amorphous In-Ga-Zn oxide (In:Ga:Zn = 1:3:2), In atom (neighbours O at 2.04, 2.05, 2.09 and 2.09 Å; nearest metal Ga at 2.83 Å; 4.62 Å from the defect) at an O vacancy holding one H (charge 0; as H on metal; the missing O was bonded to 2 Ga and 1 Zn; nearest metals Ga at 1.7 Å, Zn at 2.0 Å, Ga at 2.8 Å, Ga at 3.3 Å and Ga at 3.3 Å) by LAK on r2SCAN geometries (remark: a learned potential made the glass; it may ionize in a larger cell; this form is never the stable one in HSE06) -> local s spin magnetization inside the PAW sphere 0.006 electrons, p component of the local spin magnetization in the PAW sphere 0.000 electrons, d spin density integrated over the atom's PAW sphere 0.004 electrons
amorphous Ga-Zn-O with Ga:Zn = 1:5, O atom (neighbours Zn at 1.87 Å (which has 4 O), Zn at 1.93 Å (4 O), Zn at 1.97 Å (4 O); 3.6 Å from the defect) at interstitial H (charge 0; as H on metal; nearest metals Zn at 1.7 Å, Zn at 1.7 Å, Ga at 2.9 Å, Zn at 3.0 Å and Zn at 3.1 Å) by r2SCAN (remark: a learned potential made the glass; the structure isn't a minimum in HSE06; this form is never the stable one in HSE06) -> local s spin magnetization inside the PAW sphere 0.002 electrons, p component of the local spin magnetization in the PAW sphere 0.077 electrons
amorphous Ga2O3, O atom (neighbours Ga at 1.86 Å (which has 3 O), Ga at 1.89 Å (4 O), Ga at 2.05 Å (5 O); 1.7 Å from the defect) at an O vacancy (charge +1; the missing O was bonded to 3 Ga; nearest metals Ga at 1.7 Å, Ga at 1.7 Å, Ga at 1.8 Å, Ga at 3.7 Å and Ga at 3.7 Å) by LAK on r2SCAN geometries (remark: a learned potential made the glass; this form is never the stable one in HSE06) -> local s spin magnetization inside the PAW sphere 0.008 electrons, p component of the local spin magnetization in the PAW sphere 0.079 electrons
InGaZnO4 in the amorphous phase, O atom (neighbours Ga at 1.86 Å (which has 4 O), Zn at 1.99 Å (4 O), Zn at 2.03 Å (4 O), In at 2.34 Å (6 O); 2.31 Å from the defect) at interstitial H (charge 0; as H on metal; nearest metals Zn at 1.7 Å, In at 1.9 Å, Ga at 2.8 Å, Zn at 2.8 Å and In at 2.9 Å) by r2SCAN (remark: a learned potential made the glass; the structure isn't a minimum in HSE06; this form is never the stable one in HSE06) -> local s spin magnetization inside the PAW sphere 0.004 electrons, p component of the local spin magnetization in the PAW sphere 0.122 electrons
amorphous In-Ga-Zn oxide (In:Ga:Zn = 2:3:1), O atom (neighbours Ga at 1.84 Å (which has 4 O), In at 2.12 Å (4 O), In at 2.24 Å (6 O); 3.26 Å from the defect) at an O vacancy (charge +1; the missing O was bonded to 2 In and 1 Ga; nearest metals In at 1.7 Å, Ga at 1.8 Å, In at 2.5 Å, Ga at 2.9 Å and Zn at 3.0 Å) by HSE06 on r2SCAN geometries (remark: a learned potential made the glass; this form is never the stable one in HSE06) -> local s spin magnetization inside the PAW sphere 0.006 electrons, p component of the local spin magnetization in the PAW sphere 0.075 electrons
amorphous In-Zn oxide (In:Zn = 2:1), In atom (neighbours O at 2.05, 2.12, 2.15 and 2.35 Å; nearest metal In at 3.25 Å; 1.46 Å from the defect) with the most spin in its sphere at an O vacancy (charge +1; the missing O was bonded to 3 In; nearest metals In at 1.5 Å, In at 1.9 Å, In at 3.4 Å, Zn at 3.5 Å and In at 3.5 Å) by HSE06 on r2SCAN geometries (remark: a learned potential made the glass; it may ionize in a larger cell; this form is never the stable one in HSE06) -> local s spin magnetization inside the PAW sphere 0.089 electrons, p component of the local spin magnetization in the PAW sphere 0.071 electrons, d spin density integrated over the atom's PAW sphere 0.010 electrons
amorphous In-Ga-Zn-O (In:Ga:Zn = 2:1:1), O atom (neighbours Zn at 1.96 Å (which has 5 O), Zn at 1.96 Å (4 O), In at 2.18 Å (6 O), In at 2.33 Å (5 O); 2.32 Å from the defect) at interstitial H (charge 0; as H on metal; nearest metals Zn at 1.7 Å, In at 2.1 Å, Zn at 2.6 Å, In at 2.8 Å and In at 3.0 Å) by HSE06 on r2SCAN geometries (remark: a learned potential made the glass; the structure isn't a minimum in HSE06; this form is never the stable one in HSE06) -> local s spin magnetization inside the PAW sphere 0.005 electrons, p component of the local spin magnetization in the PAW sphere 0.137 electrons
amorphous Ga-Zn-O with Ga:Zn = 5:1, Ga atom (neighbours O at 1.82, 1.84, 1.85 and 1.88 Å; nearest metal Zn at 2.91 Å; 4.97 Å from the defect) at an O vacancy holding two H (charge +1; as one H on metal and a hydroxyl; the missing O was bonded to 3 Ga; nearest metals Ga at 1.8 Å, Ga at 1.9 Å, Ga at 2.3 Å, Zn at 2.8 Å and Ga at 3.0 Å) by HSE06 on r2SCAN geometries (remark: a learned potential made the glass; this form is never the stable one in HSE06) -> local s spin magnetization inside the PAW sphere 0.005 electrons, p component of the local spin magnetization in the PAW sphere 0.004 electrons, d spin density integrated over the atom's PAW sphere 0.001 electrons
amorphous In-Ga-Zn oxide (In:Ga:Zn = 3:1:2), O atom (neighbours Zn at 2.00 Å (which has 4 O), Zn at 2.05 Å (4 O), In at 2.14 Å (5 O), In at 2.29 Å (4 O); 2.5 Å from the defect) at an O vacancy (charge +1; the missing O was bonded to 3 In and 1 Ga; nearest metals In at 2.0 Å, In at 2.2 Å, In at 2.3 Å, Ga at 2.9 Å and Zn at 3.2 Å) by HSE06 on r2SCAN geometries (remark: a learned potential made the glass; this form is never the stable one in HSE06) -> local s spin magnetization inside the PAW sphere 0.010 electrons, p component of the local spin magnetization in the PAW sphere 0.088 electrons
amorphous In-Ga-Zn oxide (In:Ga:Zn = 5:1:3), H atom (neighbours In at 1.84 Å (which has 4 O), In at 1.91 Å (5 O); nearest O at 2.52 and 2.77 Å) at an O vacancy holding one H (charge 0; as H on metal; the missing O was bonded to 2 In, 1 Ga and 1 Zn; nearest metals In at 2.0 Å, In at 2.0 Å, In at 2.6 Å, In at 3.3 Å and Ga at 3.5 Å) by HSE06 on r2SCAN geometries (remark: a learned potential made the glass; the structure isn't a minimum in HSE06; it may ionize in a larger cell; this form is never the stable one in HSE06) -> local s spin magnetization inside the PAW sphere 0.006 electrons
amorphous In-Zn-O with In:Zn = 1:3, In atom (neighbours O at 2.08, 2.12, 2.14, 2.19 and 2.28 Å; nearest metal Zn at 3.06 Å; 5.3 Å from the defect) at an O vacancy (charge +1; the missing O was bonded to 2 In and 2 Zn; nearest metals In at 2.0 Å, Zn at 2.4 Å, In at 2.5 Å, Zn at 2.7 Å and Zn at 2.8 Å) by r2SCAN (remark: a learned potential made the glass; it may ionize in a larger cell; this form is never the stable one in HSE06) -> local s spin magnetization inside the PAW sphere 0.005 electrons, p component of the local spin magnetization in the PAW sphere 0.002 electrons, d spin density integrated over the atom's PAW sphere 0.000 electrons
amorphous Ga-Zn-O with Ga:Zn = 1:2, O atom (neighbours Zn at 1.87 Å (which has 3 O), Zn at 1.88 Å (4 O), Zn at 1.98 Å (4 O); 2.46 Å from the defect) at interstitial H (charge 0; as a hydroxyl; nearest metals Ga at 2.4 Å, Zn at 2.5 Å, Ga at 2.6 Å, Zn at 2.7 Å and Zn at 2.8 Å) by HSE06 on r2SCAN geometries (remark: a learned potential made the glass; this form is never the stable one in HSE06) -> local s spin magnetization inside the PAW sphere 0.008 electrons, p component of the local spin magnetization in the PAW sphere 0.055 electrons
amorphous In-Ga-Zn oxide (In:Ga:Zn = 4:2:3), O atom (neighbours In at 2.12 Å (which has 6 O), In at 2.15 Å (4 O), In at 2.16 Å (5 O), In at 2.27 Å (6 O); 2.86 Å from the defect) at an O vacancy (charge +1; the missing O was bonded to 2 In and 1 Zn; nearest metals In at 2.0 Å, Zn at 2.1 Å, In at 2.2 Å, Ga at 3.5 Å and In at 3.5 Å) by LAK on r2SCAN geometries (remark: a learned potential made the glass; it may ionize in a larger cell; this form is never the stable one in HSE06) -> local s spin magnetization inside the PAW sphere 0.006 electrons, p component of the local spin magnetization in the PAW sphere 0.036 electrons
amorphous Ga-Zn-O with Ga:Zn = 2:1, O atom (neighbours Zn at 1.86 Å (which has 3 O), Zn at 1.90 Å (4 O), Zn at 1.91 Å (4 O); 2.55 Å from the defect) at interstitial H (charge 0; as H on metal; nearest metals Zn at 1.7 Å, Zn at 2.8 Å, Ga at 3.2 Å, Ga at 3.3 Å and Ga at 3.4 Å) by HSE06 on r2SCAN geometries (remark: a learned potential made the glass; this form is never the stable one in HSE06) -> local s spin magnetization inside the PAW sphere 0.005 electrons, p component of the local spin magnetization in the PAW sphere 0.177 electrons
amorphous In-Ga-Zn-O (In:Ga:Zn = 2:1:3), O atom (neighbours Zn at 2.02 Å (which has 4 O), In at 2.11 Å (4 O), In at 2.24 Å (6 O), In at 2.30 Å (6 O); 5.44 Å from the defect) at an O vacancy (charge +1; the missing O was bonded to 2 In, 1 Ga and 1 Zn; nearest metals In at 2.4 Å, In at 2.4 Å, Zn at 2.5 Å, Ga at 2.7 Å and Ga at 3.2 Å) by HSE06 on r2SCAN geometries (remark: a learned potential made the glass; it may ionize in a larger cell; this form is never the stable one in HSE06) -> local s spin magnetization inside the PAW sphere 0.008 electrons, p component of the local spin magnetization in the PAW sphere 0.064 electrons
amorphous In-Ga-Zn-O (In:Ga:Zn = 2:1:2), In atom (neighbours O at 2.16, 2.20, 2.21 and 2.21 Å; nearest metal Zn at 3.07 Å; 1.97 Å from the defect) with the most spin in its sphere at an O vacancy (charge +1; the missing O was bonded to 3 In and 1 Zn; nearest metals In at 2.0 Å, Zn at 2.1 Å, In at 2.2 Å, In at 2.6 Å and Zn at 3.6 Å) by LAK on r2SCAN geometries (remark: a learned potential made the glass; this form is never the stable one in HSE06) -> local s spin magnetization inside the PAW sphere 0.124 electrons, p component of the local spin magnetization in the PAW sphere 0.096 electrons, d spin density integrated over the atom's PAW sphere -0.001 electrons
amorphous In-Ga-O with In:Ga = 3:1, In atom (neighbours O at 2.08, 2.13, 2.18, 2.28, 2.29 and 2.30 Å; nearest metal In at 3.26 Å; 4.43 Å from the defect) at an O vacancy (charge +1; the missing O was bonded to 2 In and 2 Ga; nearest metals Ga at 1.8 Å, Ga at 2.2 Å, In at 2.5 Å, In at 2.6 Å and In at 3.6 Å) by r2SCAN (remark: a learned potential made the glass; it may ionize in a larger cell; this form is never the stable one in HSE06) -> local s spin magnetization inside the PAW sphere 0.003 electrons, p component of the local spin magnetization in the PAW sphere 0.001 electrons, d spin density integrated over the atom's PAW sphere 0.000 electrons
amorphous Ga-Zn-O with Ga:Zn = 1:1, Zn atom (neighbours O at 1.90, 1.93 and 1.94 Å; nearest metal Ga at 2.82 Å; 2.62 Å from the defect) at an O vacancy (charge +1; the missing O was bonded to 2 Ga and 1 Zn; nearest metals Ga at 1.8 Å, Ga at 1.9 Å, Zn at 2.6 Å, Ga at 3.5 Å and Ga at 3.8 Å) by HSE06 on r2SCAN geometries (remark: a learned potential made the glass; this form is never the stable one in HSE06) -> local s spin magnetization inside the PAW sphere 0.000 electrons, p component of the local spin magnetization in the PAW sphere 0.000 electrons, d spin density integrated over the atom's PAW sphere 0.002 electrons
amorphous In-Ga-O with In:Ga = 1:5, In atom (neighbours O at 2.07, 2.12, 2.16, 2.26, 2.29 and 2.52 Å; nearest metal Ga at 2.90 Å; 4.47 Å from the defect) at an O vacancy (charge +1; the missing O was bonded to 3 Ga; nearest metals Ga at 1.6 Å, Ga at 1.8 Å, Ga at 2.1 Å, Ga at 3.2 Å and Ga at 3.9 Å) by LAK on r2SCAN geometries (remark: a learned potential made the glass; this form is never the stable one in HSE06) -> local s spin magnetization inside the PAW sphere 0.001 electrons, p component of the local spin magnetization in the PAW sphere 0.001 electrons, d spin density integrated over the atom's PAW sphere 0.001 electrons
amorphous In-Ga-Zn oxide (In:Ga:Zn = 1:4:1), Ga atom (neighbours O at 1.84, 1.88, 1.99 and 2.22 Å; nearest metal Ga at 2.82 Å; 1.76 Å from the defect) at an O vacancy (charge +1; the missing O was bonded to 3 Ga; nearest metals Ga at 1.6 Å, Ga at 1.8 Å, Ga at 2.4 Å, Ga at 3.6 Å and Ga at 3.7 Å) by LAK on r2SCAN geometries (remark: a learned potential made the glass; this form is never the stable one in HSE06) -> local s spin magnetization inside the PAW sphere 0.040 electrons, p component of the local spin magnetization in the PAW sphere 0.062 electrons, d spin density integrated over the atom's PAW sphere 0.016 electrons
amorphous In-Ga-Zn-O (In:Ga:Zn = 1:2:1), O atom (neighbours In at 2.15 Å (which has 5 O), In at 2.17 Å (5 O), In at 2.18 Å (5 O), In at 2.19 Å (6 O); 2.79 Å from the defect) at an O vacancy (charge +1; the missing O was bonded to 2 In, 1 Ga and 1 Zn; nearest metals Zn at 2.1 Å, In at 2.2 Å, In at 2.3 Å, Ga at 2.5 Å and In at 3.3 Å) by r2SCAN (remark: a learned potential made the glass; this form is never the stable one in HSE06) -> local s spin magnetization inside the PAW sphere 0.007 electrons, p component of the local spin magnetization in the PAW sphere 0.037 electrons
amorphous In-Ga-Zn-O (In:Ga:Zn = 1:3:6), In atom (neighbours O at 2.08, 2.15, 2.18, 2.24, 2.27 and 2.28 Å; nearest metal Ga at 3.01 Å; 4.54 Å from the defect) at an O vacancy (charge +1; the missing O was bonded to 1 Ga and 3 Zn; nearest metals Zn at 2.1 Å, Zn at 2.2 Å, Zn at 2.5 Å, Ga at 2.5 Å and Ga at 3.1 Å) by LAK on r2SCAN geometries (remark: a learned potential made the glass; this form is never the stable one in HSE06) -> local s spin magnetization inside the PAW sphere -0.001 electrons, p component of the local spin magnetization in the PAW sphere -0.001 electrons, d spin density integrated over the atom's PAW sphere -0.001 electrons
amorphous In-Ga-Zn-O (In:Ga:Zn = 1:1:4), O atom (neighbours Ga at 1.87 Å (which has 4 O), Ga at 1.92 Å (4 O), Zn at 2.01 Å (4 O); 2.68 Å from the defect) at an O vacancy (charge +1; the missing O was bonded to 1 In, 1 Ga and 2 Zn; nearest metals Ga at 1.8 Å, Zn at 2.2 Å, In at 2.5 Å, Zn at 2.6 Å and Zn at 3.2 Å) by HSE06 on r2SCAN geometries (remark: a learned potential made the glass; this form is never the stable one in HSE06) -> local s spin magnetization inside the PAW sphere 0.014 electrons, p component of the local spin magnetization in the PAW sphere 0.061 electrons
amorphous In-Zn-O with In:Zn = 5:1, O atom (neighbours Zn at 1.96 Å (which has 4 O), In at 2.14 Å (5 O), In at 2.20 Å (5 O), In at 2.30 Å (4 O); 4.06 Å from the defect) at an O vacancy (charge +1; the missing O was bonded to 3 In; nearest metals In at 2.3 Å, In at 2.4 Å, In at 2.8 Å, In at 3.0 Å and In at 3.2 Å) by HSE06 on r2SCAN geometries (remark: a learned potential made the glass; it may ionize in a larger cell; this form is never the stable one in HSE06) -> local s spin magnetization inside the PAW sphere 0.008 electrons, p component of the local spin magnetization in the PAW sphere 0.036 electrons